Simulation summary

## SbB₅As₄O₂₀ in I-4, #82
an optimally tuned hybrid (PBE-based) results
tuned short-range exact-exchange mixing parameter: 30.7 %
spread Ω of the Wannier function used in the optimal tuning: 1.77 Å²

## CuBaSF in P4/nmm, #129
an optimally tuned hybrid (PBE-based) results
tuned short-range exact-exchange mixing parameter: 24.8 %
spread Ω of the Wannier function used in the optimal tuning: 2.18 Å²